DFT results

[rev-vdW-DF2] Sc2GaAlN4 in P4/mmm: calculated band gap = 0.4 eV
[DFT-r2SCAN] CsNaSe in P-6m2: ΔH_f = -1.2 eV atom⁻¹
[TPSS] cubic W2ZnO4 in Fd-3m, No. 227 (remark: doubtful: it includes the strain energy of another functional's geometry): ΔH_f = -1.2 eV atom⁻¹
[HSE12s] tetragonal ordered Mg0.6Zn0.4Te in I-4m2, No. 119, +1.5% uniaxial strain parallel to [001]: calculated band gap = 2.6 eV
[HSEsol] cubic Ca2PtPd in Fm-3m, No. 225: D(E) averaged from about 0.2 eV below to about 0.2 eV above E_F = 0.224 states/eV per atom, mean Fermi velocity ⟨v_F⟩ = 6.921 10⁵ m/s
[DFT-HSE06] rhombohedral barium hexafluoronickelate(IV) in R-3m, No. 166: ΔH_f = -2.6 eV atom⁻¹
[PET-OMAD-S (machine-learned potential)] monoclinic Y3LuSb2Te2 in Cm, No. 8: G_H = 23.64 GPa, Young's modulus (Voigt–Reuss–Hill average) = 62.72 GPa, highest Gamma-point phonon wavenumber of the calculated cell = 174.9 cm-1, ν_VRH = 0.327, longitudinal acoustic velocity (polycrystalline average) = 3.632 km/s, speed of sound (shear waves, polycrystal) = 1.843 km/s
[rMS-RPBEl] orthorhombic TiNbZn in Imm2, No. 44 (remark: doubtful: it includes the strain energy of another functional's geometry): ΔH_f = -0.1 eV atom⁻¹